DFT results

[PBE+D3(BJ)] TeO2 (P43212) (remark: doubtful: it includes the strain energy of another functional's geometry): E − E(P212121) = -10.70 meV/atom